Computed values

Co diffusion along the Σ7 (0001) twist grain boundary in hcp Ru by DFT-PBEsol (remark: the same calculation in r2SCAN missed its lab check) -> energy of substitutional Co relative to the lowest-energy Co configuration there 0.00 eV, energy of the Co_Ru–V_Ru pair relative to the most stable Co state there 2.03 eV
ordered In0.25Al0.75As (P-43m), calcium atom occupying an aluminum lattice site (Ca_Al), ordered alloy by DFT-HSE06 (remark: a further charge may be stable; not checked against measurements) -> highest stable charge state 0.00 e, minimum stable charge q_min -1 e
La_Zr–V_O pair at the 180° domain wall lying in the (100) plane of the polar o-phase (Pca2₁) of ZrO2, reversed-tetragonal wall with registered polar layers, Q = +1, defect parts at (0, 0, 0) and (-0.25, -0.25, 0.25) in the non-polar parent's cell, O on a 3-fold site, one defect per 51 Å² of domain wall by LDA on r2SCAN+rVV10 geometries (remark: not checked against measurements; a lower state, in which the wall leaves or distant rows reverse, isn't counted; the wall slides freely from some places; the wall is held partway through a step, so it depends on the defects' spacing; uncorrected for its images' field, which can attract the wall) -> energy of attraction between the defect and the domain wall (negative if they repel) 0.927 eV
aniline adsorbed on fluorinated bixbyite Y2O3(111), with 9.3 F per nm², associative (non-dissociative) adsorption at 0.52 nm⁻² by ωB97M-V//r2SCAN+rVV10 (remark: not checked against measurements; one of several forms of this termination) -> adsorption energy E_ads (negative = exothermic) -1.18 eV
gallium phosphide GaP, phosphorus vacancy (V_P), net magnetization 1 μB (q = 0), 0 μB (q = -1) by DD-r2SCAN (remark: one charge is never the lowest (negative U); one vibration describes it poorly; such barriers missed their lab check, and real ones can be far lower) -> height of the crossing point above the initial-state minimum in the configuration coordinate diagram, electron capture at q = 0 0.46 eV, Marcus barrier height for electron trapping at the defect with charge 0 0.12 eV, Marcus hole-capture barrier, q = -1 0.07 eV
tetragonal BaTiO3 (P4mm), K on Ti's site by DD-RSH-CAM (remark: the perfect host is probably unstable at 0 K) -> dNN(K–O) at q = +1 2.40 Å, K dopant offset from the lattice site at q = +1 0.41 Å, dNN(K–O) at q = -3 2.30 Å, K dopant offset from the lattice site at q = -3 0.07 Å
NbAs (I41md), free-standing 1.13 nm thick (112) film, 10 atomic layers, unlike faces with the top one Nb-terminated, with 3.2 O atoms/nm² adsorbed in an ordered layer on the top face, 300 K, current along [1-10] by PBEsol + non-self-consistent spin-orbit coupling on rescaled r2SCAN geometries (remark: not checked against measurements; functionals differ widely on its moments) -> ballistic conductance per unit width 1.76 G₀/nm, Sharvin conductance per unit area 0.121 ×10¹⁵ S/m², ballistic conductance per unit area normalised by its bulk value 2.32, ratio of electrical conductivity to that of the bulk for a common constant relaxation time 0.721
monoclinic HfO2, tin-tungsten pair (Sn_Hf–W_Hf), charge -1, spin 1/2, about C1 symmetry, nucleus: Sn with 6 O at 2.06 to 2.39 Å, part of the defect, 3.43 Å from the atom with the most spin by DFT-HSE06 (remark: this charge is never the stable one; may be spin-contaminated) -> integrated spin magnetization in the atom's Voronoi volume -0.384 electrons, s-orbital spin population in the atom's PAW sphere -0.484 electrons, spin-up minus spin-down p occupation in the atom's PAW sphere -0.043 electrons, d-projected spin magnetization within the atom's PAW sphere 0.003 electrons, f-electron spin density integrated over the atomic PAW sphere -0.002 electrons
bimolecular gas-phase exchange In(CH3)3 + SnCl4 → In(CH3)2Cl + Sn(CH3)Cl3 by ωB97X-D3(BJ) -> entropy change from separated reactants to the transition state on the singlet potential energy surface at 298 K and 1 bar -186.5 J/(mol K), ΔZPVE from the separated reactants to the singlet TS 6.4 kJ/mol
the reaction Si3H8* → SiH3SiH2SiH2* + H* on Ru/Si-terminated CsCl-type RuSi(110) precovered with 7.2 Cl per nm², 0.97 nm² cell by harmonic transition-state theory on RPBE//rev-vdW-DF2 (remark: the barrier may be too high, as the path starts above the reactants' lowest state; the saddle has no imaginary mode on a rigid slab; the surface itself rearranges; the layer rearranges into a higher form than its reference, and a lower one may exist; any barrier to entering the layer is left out; the saddle is mainly another motion than the bond's breaking) -> log10 of the reactive sticking coefficient at 300 °C, neglecting site blocking by the layer -15.8
(100) face of β-ZrF4, ligand transfer F* + TiBr4 → Br* + TiFBr3, which hands Br to a top Zr atom (originally bonded to 6 F), cell area 1.54 nm² by r2SCAN+rVV10 (remark: not checked against measurements) -> pre-reaction adsorption energy, negative for a bound state -0.91 eV, reaction energy from the separated reactants to the separated products 0.07 eV, ΔE_rxn (separated reactants → adsorbed products, before desorption) -0.83 eV, desorption energy of the gaseous reaction product 0.89 eV
hydrogenated amorphous silicon carbide (SiC:H) with 42% H (modelled as Si40C44H60), reaction Si-Si + H2S → Si-SH + H-Si of one molecule with one Si-Si bond, at one 2.39 Å bond picked for a low product, with the attacked Si bonded to 2 C and 2 Si, and the leaving Si to 1 H, 2 C and 1 Si at angles of 98°, 116° and 116° to the bond by r2SCAN+rVV10 (remark: the glass is a bond-switching model) -> calculated electronic gap of the cell at k = 0 before the gas molecule enters 2.84 eV, calculated band gap Eg of the simulation cell (Γ point, pre-reactive complex) 2.81 eV, calculated supercell bandgap at the Γ point in the transition state 2.60 eV, calculated zone-center band gap of the reacted supercell 2.86 eV
adsorbate-free β-Ga2O3(010), surface Ga atom (bonded to 3 O, and to F of the adsorbate; 0.1 Å above the adsorbate-free surface's top heavy atom) beside reacted WF6 (split into F5W (on Ga and O) and F (on Ga)), surface coverage 0.73 nm⁻² by r2SCAN on r2SCAN+rVV10 geometries (remark: the surface is metastable, as it has a lower form; other products may be lower) -> Bader atomic charge q(Ga) in the electronic ground state 1.92 e, q_Bader(Ga) with the core hole (hole charge included) 2.33 e
free pair of neutral lanthanum and lead atoms, lowest state identified, atoms colliding head-on, vs. initial relative kinetic energy by scalar-relativistic Hartree-Fock (remark: not checked against measurements) -> minimum internuclear distance at a collision energy of 300 eV 1.064 Å, minimum internuclear distance at a collision energy of 1000 eV 0.796 Å, minimum internuclear distance at a collision energy of 3000 eV 0.584 Å
amorphous In-Ga-Zn oxide (In:Ga:Zn = 5:1:3), In atom (bonded to 5 O; 3.89 Å from the defect) at an O vacancy (charge +2; the missing O was bonded to 2 In and 2 Zn; nearest metals Zn at 2.4 Å, In at 2.6 Å, Zn at 2.6 Å, In at 2.7 Å and In at 3.3 Å) by LAK on r2SCAN geometries (remark: such values missed their lab check, which had only other elements; a learned potential made the glass; includes a lasting rearrangement of the glass) -> ¹¹⁵In NQCC (C_Q) -152 MHz
gaseous BN, name: boron mononitride by binary-encounter-Bethe (BEB) theory on G0W0 levels//ωB97X-D3(BJ) (remark: not checked against measurements) -> electron-impact TICS at 100 eV 3.58 Å², electron-impact TICS at 200 eV 2.86 Å², electron-impact TICS at 500 eV 1.69 Å², electron-impact TICS at 1000 eV 1.03 Å²
clean Si0.5Ge0.5(100)-p(2×2) with buckled dimers, O atom (bonded to Mo, and to Si of the surface) of intact adsorbed MoO2Cl2, surface coverage 0.82 nm⁻² by r2SCAN+rVV10 (remark: one random arrangement of the alloy; at best metastable, as a reacted form is lower) -> bonded O–Mo distance 1.84 Å, adsorbate–surface O–Si bond length 1.73 Å, height h above the top non-H atom of the adsorbate-free slab 1.0 Å
cadmium telluride CdTe, phosphorus-hydrogen pair (P_Te–H_i), charge 0, C3v symmetry, local vibrational mode: the highest of 4, mainly a stretch of P-H by HSE06 at r2SCAN's lattice (remark: the structure may be metastable in r2SCAN) -> harmonic frequency calculated in the 64-atom host supercell with one k-point 2334 cm-1
zircon (ZrSiO4), vacancy-vacancy pair (V_O–V_Si), charge -3, spin 1/2, about Cs symmetry, nucleus: Zr with 7 O at 2.14 to 2.30 Å, with the most spin by DFT-HSE06 (remark: hardly checked against measurements for such a metal; the orbital term is left out, and may be large; the isotropic part lacks core polarization) -> Zr-91 spin-dipolar hyperfine constant A_dip (A∥ = A_iso + 2A_dip) -20.2 MHz
zinc oxide ZnO, silver-vacancy pair (Ag_Zn–V_O), charge +2, spin 1/2, about Cs symmetry, nucleus: O with 3 Zn at 1.98 to 2.01 Å and 1 Ag at 2.13 Å, 2.13 Å from the atom with the most spin by DFT-HSE06 -> a_iso(¹⁷O) -57.4 MHz, A_dip(¹⁷O) (A∥ = A_iso + 2A_dip) -42.7 MHz, eQV_zz/h at the ¹⁷O nucleus -4.96 MHz, η 0.06, integrated spin magnetization in the atom's Voronoi volume 0.257 electrons, s-orbital spin population in the atom's PAW sphere 0.009 electrons
manganese cluster (n = 3) on a bare MgO(100) substrate, unreacted on the surface by DFT-PBEsol (remark: the same calculation in r2SCAN+rVV10 missed its lab check) -> energy of the non-flat (heaped or upright) geometry referenced to the flat-lying geometry -0.44 eV
amorphous phase of In-Ga-Zn-O with 3:2:1 cation stoichiometry, In atom (bonded to 6 O at 2.09 to 2.57 Å), no defects, quench #8 by r2SCAN with semicore states (remark: such values missed their lab check, which had only other elements; a learned potential made the glass) -> ¹¹⁵In NQCC (C_Q) -213 MHz
hydroxyl-covered monoclinic ZrO2(-111) with a bridging OH density of 4.5 × 10¹⁴ cm⁻², Cl atom (in Cl3Ti; bonded to Ti) of the adsorbed product of the step O-H* + TiCl4 → O-TiCl3* + HCl, surface coverage 0.75 nm⁻² by PBEsol ΔSCF on r2SCAN+rVV10 geometries (remark: not checked against measurements; the product may have lower forms) -> EB(Cl 2p3/2) − EB(Cl 2p3/2, Cl bonded to Ti in TiCl4 gas) -3.23 eV
pristine InP(110), Cl atom (bonded to In of the surface) of reacted SiHCl3 (split into Cl2HSi (on P) and Cl (on In)), surface coverage 0.68 nm⁻² by r2SCAN+rVV10 (remark: other products may be lower) -> adsorbate–surface Cl–In bond length 2.38 Å, height h above the top non-H atom of the adsorbate-free slab 1.7 Å
Al-Hf compound Al3Hf (I4/mmm), free-standing (001) slab, 1.11 nm thick,, D0₂₂ phase, N = 5 layers, double-sided Al termination, 300 K, j ∥ [110] by PBEsol on rescaled r2SCAN geometries (remark: not checked against measurements) -> ballistic conductance per unit width 6.62 G₀/nm, Sharvin conductance per unit area 0.464 ×10¹⁵ S/m², ballistic conductance per unit area normalised by its bulk value 1.00, ratio of electrical conductivity to that of the bulk for a common constant relaxation time 0.700
P-for-Si substitution at a Si dangling bond whose Si is back-bonded to two C and one N, near the nitrided SiO2/4H-SiC(11-20) interface, 0.7 Å into the 4H-SiC from interface 2 by HISS (remark: one site in one model; shallow levels aren't counted) -> lowest-formation-energy charge state with the Fermi level at the valence band edge of 4H-SiC 1 e, q(EF = EC), 4H-SiC 0.00 e
a single Mg adatom on monolayer 1T-SnS2 by HSE06+D3(BJ)//r2SCAN+rVV10 (remark: the same calculation in r2SCAN+rVV10 missed its lab check on metal adatoms) -> adatom adsorption energy E_ads (gas-phase atom as zero, negative if bound) -2.378 eV
V_O defect in amorphous In-Si-Zn oxide, In/Si/Zn = 3/1/2, averaged over sites, Fermi level at EC, chemical potential from ½O2 by DFT-HSE06 (remark: a learned potential made the glass; not checked against measurements) -> energy required to form the defect in charge state +2 2.96 eV
a-La2Si2O7, one Ar atom, at one cell's bottleneck, in a ring of 3 La, 2 Si and 5 O atoms, centred 1.73 Å from the nearest atom of the undisturbed glass, closest contact Ar to La 2.68 Å by transition-state theory on r2SCAN+rVV10 (remark: not checked against measurements; a learned potential made the glass; bonds of the glass change; one of the path's saddles is unconfirmed, so the barrier may be too low; uncertain by an order of magnitude or more; a real film may be far more permeable) -> log10 P at 25 °C for that cell (dilute-gas permeability P in mol/(m·s·Pa)) -58.8, log10 P at 200 °C for that cell (dilute-gas permeability P in mol/(m·s·Pa)) -42.3, log10 P at 400 °C for that cell (dilute-gas permeability P in mol/(m·s·Pa)) -34.0, log10 P at 900 °C for that cell (dilute-gas permeability P in mol/(m·s·Pa)) -25.5
α-SnO (P4/nmm), manganese interstitial (Mn_i) by DD-RSH-CAM (remark: this charge state isn't settled) -> dNN(Mn–O) at q = +2 2.16 Å, dNN(Mn–O) at q = 0 2.05 Å
ordered Hf0.5Zr0.5O2 (Pc), scandium-scandium pair (Sc_Hf–Sc_Hf), ordered alloy, lowest-energy configuration for each charge state by DFT-HSE06 (remark: the pair may not be bound; not checked against measurements) -> ΔE^f (q = -2, EF = Ev, hydrostatic, ΔV/V0 = -1.5%) 45 meV, ΔE^f (q = -2, EF = Ev, hydrostatic, ΔV/V0 = +1.5%) -44 meV, formation energy at -2% (001) biaxial strain relative to the unstrained crystal, charge state -2, Fermi level at the valence band maximum -7 meV, formation energy at +2% (001) biaxial strain relative to the unstrained crystal, charge state -2, Fermi level at the valence band maximum -40 meV, ΔEf (q = -2, EF = E_VBM) at -1% strain under uniaxial stress along [100] -45 meV, ΔEf (q = -2, EF = E_VBM) at +1% strain under uniaxial stress along [100] 38 meV
the aqueous cleavage of the Si-N bond of Si(NHSiH3)(NH2)2-NHSiH3 (a cluster model of silicon nitride) by F⁻ with NH4⁺, 3 further explicit waters, etchant at 1 mol/L, its parts already together, associative path by ωB97M-V/SMD//B3LYP-D4 (remark: this method missed its lab check; probably overstates the barrier, as another protonated group would leave first; ωB97M-V's Si-N barriers are far below those from measured etch rates) -> ΔG‡ at 25 °C (maximum rise in G from the reactants or any prior on- or off-path minimum) 57.5 kJ/mol, log10 k (Eyring, per bond, k in s⁻¹, 25 °C, 1 M preassociated etchant) 2.7